Q: What does DD-PBE0 give for H_i defect in amorphous In-Ti oxide, cation ratio In:Ti = 5:1 (simulation cell of 155 atoms, sample ID 1) (remark: a learned potential made the glass; the activation energy is too high, to judge by measurements on In-Ga-Zn oxides; the highest saddle's energy is only estimated)?
A: The effective long-range hopping barrier with the deepest site as energy zero, charge +1 is 1.48 eV.

Task: estimate the HSE06 result for interstitial H in amorphous InGaZnO4 of low density (4.75 g/cm³) (168-atom sample no. 7) (remark: a learned potential made the glass; the activation energy is too high, to judge by measurements).
Answer: effective long-range hopping barrier with the deepest site as energy zero, charge +1 1.39 eV

Q: What does HISS give for hydrogen interstitial (H_i) in a-In-Ga-Sn-O with In:Ga:Sn = 4:1:1 (simulation cell of 155 atoms, sample ID 3) (remark: a learned potential made the glass; the activation energy is too high, to judge by measurements on In-Ga-Zn oxides)?
A: The effective long-range hopping barrier with the deepest site as energy zero, charge +1 is 1.41 eV.

Task: estimate the HISS result for an O vacancy in amorphous In-Ga oxide (In:Ga = 1:1) (180-atom sample no. 2) (remark: a learned potential made the glass; not checked against measurements; corrected for the glass's own relaxation).
Answer: effective long-range hopping barrier with the deepest site as energy zero, charge +2 1.70 eV

Task: estimate the DD-PBE0 result for an O vacancy in amorphous In-Zn oxide (In:Zn = 1:3) (153-atom sample no. 1) (remark: a learned potential made the glass; not checked against measurements; corrected for the glass's own relaxation).
Answer: effective long-range hopping barrier with the deepest site as energy zero, charge +2 1.52 eV

Q: What does HSE06 (relaxed in HSE06) give for hydrogen interstitial in a-SnO₂ (simulation cell of 156 atoms, sample ID 6) (remark: a learned potential made the glass; the activation energy is too high, to judge by measurements on In-Ga-Zn oxides)?
A: The effective long-range hopping barrier with the deepest site as energy zero, charge +1 is 1.39 eV.